Computed values

At the RPBE//r²SCAN+rVV10 level, the 4H-SiC(000-1) slab whose top C atoms each carry one H, after adsorbing 6.1 H per nm² (0.98 nm² slab cell) (remark: a rebuilt layer, which a real surface needn't reach; on the hexagonally stacked one of this polytype's two terraces; r2SCAN+rVV10 missed its lab check on level shifts) shows a ΔE_vac vs. the unmodified surface (referenced to the potential deep in the slab) of 0.41 eV.
At the RPBE//r²SCAN+rVV10 level, initially bare monoclinic WO3(001), after adsorbing 2.8 HF per nm² (1.08 nm² cell) shows a ΔE_vac vs. the unmodified surface (referenced to the potential deep in the slab) of 0.12 eV.